{"compound": "LaNb2Ir2", "space_group": "Fmmm", "method": "SCAN", "electronic density of states near the Fermi level (within about 0.4 eV) [states/eV per atom]": 0.619}
{"compound": "GeSi5C5Sn", "space_group": "P3m1", "system": "under 10 GPa pressure", "method": "DFT-HSE06", "electronic density of states near the Fermi level (within about 0.4 eV) [states/eV per atom]": 0.096}
{"compound": "Ti3Zn2Cd", "space_group": "Cmmm", "method": "DFT-r2SCAN", "electronic density of states near the Fermi level (within about 0.4 eV) [states/eV per atom]": 0.569, "near-EF spin polarization [%]": 12.37, "largest on-site spin moment [Bohr magnetons]": 0.903}
{"compound": "IrRhPt10", "space_group": "I4/mmm", "system": "+1.5% (001) biaxial strain", "method": "DFT-HSE06", "electronic density of states near the Fermi level (within about 0.4 eV) [states/eV per atom]": 1.114, "E(ε) − E(0) [meV atom⁻¹]": 4.911, "half-trace of the in-plane stress tensor (compression negative) [GPa]": 3.355}
{"compound": "LaNi", "space_group": "C2/m", "method": "DFT-r2SCAN", "electronic density of states near the Fermi level (within about 0.4 eV) [states/eV per atom]": 1.154, "highest Γ-point phonon frequency of the simulation cell [cm-1]": 239.5}
{"compound": "AuSn", "space_group": "I4/mmm", "method": "DFT-HSE06", "electronic density of states near the Fermi level (within about 0.4 eV) [states/eV per atom]": 0.405}
{"compound": "Ba4CuPdO6", "space_group": "C2/m", "method": "DFT-HSE06", "electronic density of states near the Fermi level (within about 0.4 eV) [states/eV per atom]": 0.120}
{"compound": "Sc2CoIn", "space_group": "Cmmm", "method": "DFT-r2SCAN", "remark": "doubtful: it relaxed to a cell whose proportions differ from the given one's by over 8%", "electronic density of states near the Fermi level (within about 0.4 eV) [states/eV per atom]": 0.430, "near-EF spin polarization [%]": 8.52, "largest on-site spin moment [Bohr magnetons]": 1.555}
{"compound": "SrNiIn3", "space_group": "Fmm2", "method": "HSEsol", "remark": "doubtful", "electronic density of states near the Fermi level (within about 0.4 eV) [states/eV per atom]": 0.394}
{"compound": "Mg3Zr2TiPd6", "space_group": "Immm", "method": "DFT-r2SCAN", "electronic density of states near the Fermi level (within about 0.4 eV) [states/eV per atom]": 0.667, "highest Γ-point phonon frequency of the simulation cell [cm-1]": 285.4, "ΔH_mix relative to MgZrPd2 (Fm-3m) and MgTiPd2 (Fm-3m) [meV atom⁻¹]": 2.280}
{"compound": "Sn4S6TeSe", "space_group": "Pm", "method": "r²SCAN+rVV10", "electronic density of states near the Fermi level (within about 0.4 eV) [states/eV per atom]": 0.076}
{"compound": "Ag5Sn", "space_group": "R32", "method": "DFT-r2SCAN", "electronic density of states near the Fermi level (within about 0.4 eV) [states/eV per atom]": 0.266, "highest Γ-point phonon frequency of the simulation cell [cm-1]": 155.3}
{"compound": "ScPdAg", "space_group": "Fmm2", "method": "HSEsol", "electronic density of states near the Fermi level (within about 0.4 eV) [states/eV per atom]": 0.447}
{"compound": "Ru3ZnSiGe", "space_group": "I4/mmm", "method": "DFT-r2SCAN", "electronic density of states near the Fermi level (within about 0.4 eV) [states/eV per atom]": 0.581, "highest Γ-point phonon frequency of the simulation cell [cm-1]": 333.8}
{"compound": "MgScNi4", "space_group": "F-43m", "method": "DFT (LDA)", "electronic density of states near the Fermi level (within about 0.4 eV) [states/eV per atom]": 0.838}
{"compound": "Re3S4SeTe", "space_group": "Cm", "method": "rVV10", "electronic density of states near the Fermi level (within about 0.4 eV) [states/eV per atom]": 0.473}
{"compound": "Cd2TaAlB8", "space_group": "P6/mmm", "system": "at the lattice parameters of Mg2TaAlB8", "method": "LDA (VWN)", "electronic density of states near the Fermi level (within about 0.4 eV) [states/eV per atom]": 0.165}
{"compound": "TbY2AuZn2", "space_group": "P-3m1", "method": "DFT-HSE06", "electronic density of states near the Fermi level (within about 0.4 eV) [states/eV per atom]": 0.566, "near-EF spin polarization [%]": 6.25, "largest on-site spin moment [Bohr magnetons]": 6.157}
{"compound": "NbCuZn2", "space_group": "Cmmm", "method": "BEEF-vdW", "electronic density of states near the Fermi level (within about 0.4 eV) [states/eV per atom]": 0.423}
{"compound": "HfZr2Ti3Nb3Pd3", "space_group": "Cmm2", "method": "DFT-PBEsol", "electronic density of states near the Fermi level (within about 0.4 eV) [states/eV per atom]": 0.942, "GH [GPa]": 52.55, "E_Hill [GPa]": 141.3, "highest Γ-point phonon frequency of the simulation cell [cm-1]": 255.4, "ΔH_mix relative to HfTiNbPd (P4mm) and ZrTiNbPd (P4mm) [meV atom⁻¹]": 0.175, "Poisson's ratio (Voigt–Reuss–Hill average)": 0.344}
{"compound": "LaLuAg2Cu2Zn6", "space_group": "Imm2", "system": "+1.6% (010) biaxial strain", "method": "SOGGA11", "electronic density of states near the Fermi level (within about 0.4 eV) [states/eV per atom]": 0.494}
{"compound": "La2Se", "space_group": "Cmc21", "method": "DFT-r2SCAN", "electronic density of states near the Fermi level (within about 0.4 eV) [states/eV per atom]": 1.310}
{"compound": "Y2ZrN3", "space_group": "C2/m", "method": "DFT-HSE06", "electronic density of states near the Fermi level (within about 0.4 eV) [states/eV per atom]": 0.156}
{"compound": "YTiB4", "space_group": "Pmmm", "system": "(1,1) superlattice", "method": "WC", "electronic density of states near the Fermi level (within about 0.4 eV) [states/eV per atom]": 0.241}